Calculated properties

With MACE-MPA-0 (machine-learned potential), we obtain for BiP4TaO10 (space group Pc) a bulk modulus of 43 GPa.
With GGA-PBE, we obtain for cubic lead(II) selenide (PbSe) (space group Fm-3m) (fixed BaSe cell) a bulk modulus of 15 GPa. When unstrained PbSe (cubic, Fm-3m) is measured, the bulk modulus is 54 GPa (from single-crystal elastic constants).
With EAM (force field), we obtain for cubic CoNiAl2 (space group Fm-3m) a bulk modulus of 117 GPa.
With GGA-PBEsol, we obtain for defect chalcopyrite cadmium gallium telluride (space group I-4) a bulk modulus of 30 GPa.
With PET-OMat-S (machine-learned potential), we obtain for tetragonal MnPdNi6 (space group P4/mmm) a bulk modulus of 176 GPa.
With EAM (force field), we obtain for rhombohedral NiAgAl2 (space group R-3m) (remark: doubtful: it relaxed to a cell whose proportions differ from the given one's by over 8%) a bulk modulus of 104 GPa.
Calculations on HgZnS2 (space group P63mc) with MACE-MPA-0+D3(BJ) (machine-learned potential) yield a bulk modulus of 67 GPa.
Calculations on TiTaN2 (space group P-3m1) with PET-OMat-S (machine-learned potential) yield a bulk modulus of 279 GPa.
Calculations on CsCl-type indium(III) antimonide with GGA-PBEsol yield a bulk modulus of 54 GPa. In experiments on InSb (F-43m), the bulk modulus is 46.2 GPa.
With MACE-MPA-0 (machine-learned potential), we obtain for VTaSi2 (space group R-3m) a bulk modulus of 122 GPa.
Calculations on orthorhombic TaMoCo2 (space group Cmmm) with GGA-PBE yield a bulk modulus of 242 GPa.
Calculations on rhombohedral Au3VSe3S (space group R3m) with GGA-PBE yield a bulk modulus of 32 GPa.
Calculations on trigonal Al3P2As (space group P3m1) (fixed Ga3P2As cell) with GGA-PBEsol yield a bulk modulus of 87 GPa.
With MACE-MPA-0 (machine-learned potential), we obtain for IrFe2Ni (space group P3m1) a bulk modulus of 189 GPa.
Calculations on WMoO4 (space group P-6m2) with r2SCAN+rVV10 yield a bulk modulus of 117 GPa.
With PET-OMat-S (machine-learned potential), we obtain for monoclinic PtPd2NiGe4 (space group Pm) a bulk modulus of 127 GPa.